Simulation summary

KPN2 in I-42d, no. 122 by AFQMC on the volume (against r2SCAN) -> AFQMC volume correction -0.7 %
zinc-blende CdTe in F-43m by AFQMC on the volume (against r2SCAN) -> AFQMC volume correction -2.5 %
chalcopyrite NaPN2 in I-42d, no. 122 by AFQMC on the volume (against r2SCAN) -> AFQMC volume correction -0.5 %
cubic magnesium hexafluorozirconate by AFQMC on the volume (against r2SCAN) -> AFQMC volume correction -0.9 %